DFT results

We ran r2SCAN with HSE06 band edges on the O self-interstitial in Ge1 O5 Pb3 (space group #4) (at the chemical potential limit most favorable to the defect) (remark: further charges may be stable) and found that its midgap formation energy is 1.40 eV.